Simulation summary

We ran PBE0 on Cs2Rb2TeSSe4 (space group Cm) (remark: doubtful: it includes the strain energy of another functional's geometry) and found that its energy of mixing from Rb4TeSSe4 and Cs4TeSSe4 in the Cm structure is 4.202 meV/atom.